DFT results

1. ScVBr6 in P-31m, no. 162, Mg dopant on a Sc site (Mg_Sc), 1 in 6: DFT-r2SCAN (remark: doubtful) D(E) averaged from about 0.4 eV below to about 0.4 eV above EF 0.382 states/eV per atom, spin polarisation near the Fermi level 99.33 %